Calculated properties

Crystal; Symmetry; Case; Theory; Remark; Result; experiment
trigonal ordered AlAs0.25Sb0.75; #156; -; GGA-PBE; -; lowest zone-center optical phonon frequency (negative if imaginary) 41.82 cm⁻¹; -
PdCo2Ni; P21/m; -; GGA-PBEsol; -; Pd-site bond length averaged over the 12 nearest neighbours 2.592 Å; -
tetragonal lanthanum yttrium nickel sulfide (LaYNi2S6); #123; -; GGA-PBEsol; doubtful: it includes the strain energy of another functional's geometry; E_form -1.12 eV/atom; -
cubic niobium nitride (NbN); #225; -; GGA-PBEsol; without LO-TO splitting; highest optical phonon frequency at Γ 408 cm⁻¹; -
TaNbAsP; Imm2; -1.6% biaxial strain in the (100) plane; GGA-PBEsol; -; "unit-cell parameter a 3.392 Å; unit-cell edge length b 3.350 Å; c-axis length 11.26 Å; theoretical density 9.857 g cm⁻³; average nearest-neighbor distance 2.529 Å; min. Nb–1NN distance 2.503 Å"; -
hexagonal ordered Ba0.5Sr0.5MnO3; #187; -; GGA-PBE; "not the ground state; doubtful: the gap is so narrow that the bands may be inverted"; hole conductivity effective mass (directional harmonic mean) 3.015 m₀; -
zinc-blende CdTe; -; -; PET-OMAD-S (machine-learned potential); -; "isotropic shear modulus μ (Hill approximation) 13.65 GPa; VRH Young's modulus 36.86 GPa; C11 51.75 GPa; C12 35.49 GPa; C44 19.32 GPa; Poisson's ratio νH in the Hill approximation 0.350"; shear modulus 14.2 GPa, Young's modulus 37 GPa (zincblende), C11 53.8 GPa (zinc blende, 298 K), C12 37.4 GPa (zinc blende, 298 K), C44 19.94 GPa (zincblende, 298 K), Poisson's ratio 0.4
monoclinic In6P5Sb; #8; -; GFN1-xTB (tight binding); -; volume per atom 27.7 Å^3/atom; -